First-principles data

Al3InAsBi3 [Pmm2]; r2SCAN; avg. distance from In to its 4 NNs: 2.789 Å
ordered Al$_{0.5}$In$_{1.5}$S$_3$ [Cm, #8]; HSE06; avg. distance from In to its 4 NNs: 2.487 Å; avg. distance from Al to its 4 NNs: 2.272 Å
Al$_3$InGa$_2$As$_2$P$_4$ [C2, #5]; HSE06; avg. distance from In to its 4 NNs: 2.558 Å; avg. distance from Al to its 4 NNs: 2.412 Å
ordered In$_{0.25}$Ga$_{0.25}$Al$_{0.5}$P$_{0.75}$Sb$_{0.25}$ [Cm, #8]; HSE06; avg. distance from In to its 4 NNs: 2.611 Å; avg. distance from Ga to its 4 NNs: 2.456 Å